{"compound": "cubic FeHf", "space_group": "Pm3̄m", "method": "r²SCAN", "shear modulus [GPa]": 84.8, "tensile modulus [GPa]": 216, "Poisson ratio (ν)": 0.27, "ρ [g/cm³]": 12.7, "hydrostatic bulk modulus [GPa]": 157, "universal elastic anisotropy index": 0.20}
{"compound": "orthorhombic YCo₂CmO₆", "space_group": "Pmc2₁", "method": "r2SCAN+U", "Cm 5f orbital occupancy per atom": 7.1, "occupied Cm 5f band center relative to the VBM [eV]": -0.75, "per-atom electron population of the occupied O(2p) states": 4.9, "mean energy of the filled oxygen 2p states measured from the valence band edge [eV]": -3.15}
{"compound": "tetragonal AuBa₂Ga₃In₄", "space_group": "P4̄m2", "method": "r²SCAN", "reflectivity at 450 nm [%]": 59, "reflectivity at 550 nm [%]": 59, "reflectivity at 633 nm [%]": 60, "reflectivity at 650 nm [%]": 60}
{"compound": "orthorhombic Cs₂O₁₄P₄Pd₃", "space_group": "Cmc2₁", "method": "r²SCAN", "shortest P–O bond length [angstrom]": 1.51, "shortest Pd–O bond length [angstrom]": 2.01, "shortest Cs–O bond length [angstrom]": 3.13}